At the PBE0-D3(BJ)//ωB97X-D3(BJ) level, the reaction V(SiH₃)₃(g) + e⁻ → V(SiH₃)₂⁺(g, rearranged) + SiH₃(g) + 2e⁻ (remark: not checked against measurements) shows a thermochemical threshold energy at 0 K of 7.32 eV. At the r2SCAN-D4//ωB97X-D3(BJ) level, the gas-phase dissociative electron attachment e⁻ + Bi(vinyl) → Bi + C2H3⁻ (remark: not checked against measurements) shows a thermochemical threshold energy at 0 K of 1.58 eV. At the r2SCAN-D4//ωB97X-D3(BJ) level, the gas-phase dissociative electron attachment e⁻ + Ge(OH)(dmamp) → Ge(dmamp)⁻ (rearranged) + OH (dmamp: 1-dimethylamino-2-methyl-2-propoxo) (remark: not checked against measurements) shows a thermochemical threshold energy at 0 K of 4.06 eV. According to r2SCAN-D4//ωB97X-D3(BJ), the IrHF₂⁺ + H + 2e⁻ channel in electron ionization of gaseous IrH₂F₂ (remark: not checked against measurements) has a thermochemical threshold energy at 0 K of 12.74 eV. At the B2GP-PLYP-D3(BJ)//ωB97X-D3(BJ) level, the gas-phase dissociative electron attachment e⁻ + AsH2I → AsH2 + I⁻ (remark: not checked against measurements) shows a thermochemical threshold energy at 0 K of -0.89 eV. At the PBE0-D3(BJ)//ωB97X-D3(BJ) level, the gas-phase dissociative ionization e⁻ + HiPr-amd → iPr-amd⁺ (rearranged) + H + 2 e⁻ (parent molecule: N,N'-diisopropylacetamidine) shows a thermochemical threshold energy at 0 K of 9.52 eV. According to B2GP-PLYP-D3(BJ)//ωB97X-D3(BJ), dissociative electron ionisation of an isolated PFBr molecule giving neutral PF, Br⁺ and 2 outgoing electrons (remark: not checked against measurements) has a thermochemical threshold energy at 0 K of 14.45 eV. According to CCSD(T)//ωB97X-D3(BJ), the gas-phase dissociative ionization e⁻ + AlMe(OH2) → AlMe + H2O⁺ + 2 e⁻ (remark: not checked against measurements) has a thermochemical threshold energy at 0 K of 12.82 eV. According to PBE0-D3(BJ)//ωB97X-D3(BJ), the gas-phase dissociative ionization e⁻ + SiMe3(StBu) → SiMe3⁺ + StBu + 2 e⁻ (remark: not checked against measurements) has a thermochemical threshold energy at 0 K of 9.96 eV. At the PBE0-D3(BJ)//ωB97X-D3(BJ) level, the gas-phase dissociative electron attachment e⁻ + RhMeCl2 → RhCl2⁻ + CH3 (remark: not checked against measurements; a ground state's spin is unsure) shows a thermochemical threshold energy at 0 K of -1.24 eV. At the PBE0-D3(BJ)//ωB97X-D3(BJ) level, the gas-phase dissociative ionization e⁻ + SiCl(NMe2)3 → Si(NMe2)3 + Cl⁺ + 2 e⁻ (remark: not checked against measurements) shows a thermochemical threshold energy at 0 K of 17.96 eV. According to ωB97M-V//ωB97X-D3(BJ), the AlCl₂(AsH₃) + Cl⁻ channel of DEA to gaseous AlCl₃(AsH₃) (remark: not checked against measurements) has a thermochemical threshold energy at 0 K of 1.67 eV. According to B2GP-PLYP-D3(BJ)//ωB97X-D3(BJ), the gas-phase dissociative ionization e⁻ + Y(OMe)2 → Y(OMe)⁺ + OCH3 + 2 e⁻ (remark: not checked against measurements) has a thermochemical threshold energy at 0 K of 10.37 eV. According to ωB97M-V//ωB97X-D3(BJ), the gas-phase dissociative ionization e⁻ + SiH2(iBu) → SiH2 + iBu⁺ (rearranged) + 2 e⁻ (remark: not checked against measurements) has a thermochemical threshold energy at 0 K of 8.88 eV. At the r2SCAN-D4//ωB97X-D3(BJ) level, the dissociative (e,2e) reaction of gas-phase SbF leading to F⁺ and atomic Sb (remark: not checked against measurements) shows a thermochemical threshold energy at 0 K of 21.73 eV. According to PBE0-D3(BJ)//ωB97X-D3(BJ), the electron-impact fragmentation of Ta(SiCl₃)Cl₄ gas into the positive ion TaCl₄⁺ and the negative ion SiCl₃⁻ (remark: not checked against measurements) has a thermochemical threshold energy at 0 K of 6.28 eV.